First-principles data

Y8Cu3Au3Zn2 [I4/mmm] by DFT-HSE06 (remark: doubtful: it includes the strain energy of another functional's geometry) → mixing energy relative to Y4Au3Zn and Y4Cu3Zn in the P4/mmm structure -8.415 meV per atom